Simulation summary

[PET-OMat-S (machine-learned potential)] rocksaline MgMoN2, +2.4% biaxial strain in the (11-20) plane (remark: without LO-TO splitting): highest zone-center phonon frequency = 715 cm⁻¹
[DFT (PBEsol)] YScIn2N4 (P4/mmm), +3.6% biaxial strain in the (001) plane, other dimensions held (remark: without LO-TO splitting): highest zone-center phonon frequency = 486 cm⁻¹